SevenNet-0 (machine-learned potential) run on C15 V2Zr, manganese replacing vanadium (Mn_V), on 1 of 16 sublattice sites finished: substitution energy = -0.85 eV